Computed values

amorphous indium gallium oxide with an atomic In:Ga ratio of 1:2, Ga atom (bonded to 4 O; 3.80 Å from the defect) at interstitial H (charge +1; as a hydroxyl; nearest metals Ga at 2.4 Å, In at 2.8 Å, Ga at 2.8 Å, In at 3.0 Å and Ga at 3.1 Å)
functional: LAK on r2SCAN geometries
remark: such values missed their lab check; a learned potential made the glass
quadrupole interaction constant C_Q of the ⁷¹Ga nucleus: 22.2 MHz

amorphous Al₂O₃ bearing 7.2 OH groups per square nanometer, C atom (in C12H33N4Zr; bonded to 3 H and C; C-C 1.51 Å) of reacted Zr(NEtMe)4 (turned into C12H33N4Zr (with H from the slab, on O)), 0.45 nm⁻² coverage
functional: PBEsol ΔSCF on r2SCAN+rVV10 geometries
remark: its lab check passed, but had no case like this; one small patch, and a learned potential made the glass; the surface is metastable, as it has a lower form; other products may be lower
C 1s binding energy (referenced to the vacuum level of the adsorbate-free surface, calibrated to one measured line): 290.44 eV

IGZO (InGaZnO₄) [#10], Zn_Ga–V_Ga center, cation-ordered structure, total magnetic moment 0 μB for q = -2 and 1 μB for q = -3, metastable configuration at q = -2
functional: HISS
remark: one charge is never the lowest (negative U); may be a broken-symmetry spin state; the pair isn't bound at some charges
mass-weighted atomic displacement between the relaxed -2 and -3 charge states: 4.37 amu^½ Å
maximum ionic displacement between the -2 and -3 charge states: 0.30 Å

gaseous Si(OEt)4, name: tetraethoxysilane (TEOS)
functional: binary-encounter-Bethe (BEB) theory on G0W0 levels//ωB97X-D3(BJ)
remark: this method missed its lab check
peak total electron-impact ionisation cross-section: 33.1 Å²

gas-phase ligand exchange Pt(CH₃)₂(cod) + TiCl₄ ⟶ Pt(CH₃)Cl(cod) + Ti(CH₃)Cl₃, cod: 1,5-cyclooctadiene
functional: ωB97X-D3(BJ)
length of the reacting Pt–C bond in the first reactant: 2.06 Å
Mayer bond order of the reacting Pt-C bond in the first reactant: 0.93
atomic charge of Pt in the first reactant from Hirshfeld population analysis: 0.36 e
reacting Ti-Cl bond distance in reactant 2: 2.16 Å
MBO(Ti–Cl) for the reacting bond in the second reactant: 1.20
Hirshfeld partial charge on the Ti atom of the second reactant: 0.42 e

non-crystalline In–Ga–Zn oxide with [In]:[Ga]:[Zn] = 2:3:1, O atom (bonded to 2 Ga; 3.45 Å from the defect) at an O vacancy with one H 3.9 Å away (charge -1; as H on metal; the missing O was bonded to 1 In, 2 Ga and 1 Zn; the metals nearest to the vacant site are Zn at 1.5 Å, Ga at 1.8 Å, Ga at 2.1 Å, Zn at 2.6 Å and In at 3.6 Å)
functional: HSE06 on r2SCAN geometries
remark: such values missed their lab check; a learned potential made the glass; metals trap two of the electrons, and in HSE06 such forms are almost never as stable as charge +1
electric quadrupole coupling constant C_Q of the O-17 nucleus: -5.33 MHz

the reaction cyclo[CH2CH2CHCHCH2CHCHCH]* → cyclo[CCH2CH2CHCHCHCH2CH]* + H* on Ir(100)
functional: RPBE//rev-vdW-DF2
remark: not checked against measurements
Δ_rE for separately adsorbed species: -0.07 eV

Ni(Me-amd) adsorbed on Si-terminated NiSi2(111) precovered with 15.6 Ni per nm², 1.15 nm² cell, Me-amd: N,N'-dimethylacetamidinate
functional: rev-vdW-DF2
sum of net atomic Bader charges over the adsorbate: -0.16 e
work-function difference between the surface with and without the adsorbate: -0.96 eV
wavenumber of the stiffest harmonic adsorbate mode: 3057 1/cm